Computed values

Compound & System & Functional & Result \\
\hline
saddle-point configuration for an inward H hop at the Ru(10-10) surface & 1.4 hydrogen atoms nm⁻², on the path linking the energetically preferred shallow (≤ 2.15 Å) and deeper (2.15–4.3 Å) subsurface positions & rev-vdW-DF2 & vertical position of H above the clean surface's outermost atoms -2.40 Å; shortest H–Ru distance 1.67 Å; Bader charge on H -0.19 e \\
one H atom replacing one Si atom 3.0 Å under the Si-terminated (111) face of NiSi2 & H sits at the side of the vacancy, whose formation is included & rev-vdW-DF2 & vertical position of H above the clean surface's outermost atoms -2.76 Å; H displacement from the ideal lattice site 1.13 Å; shortest H–Ni distance 1.58 Å; shortest H–Si distance 1.71 Å; Bader charge on H -0.35 e; greatest distance moved by a host atom 0.14 Å \\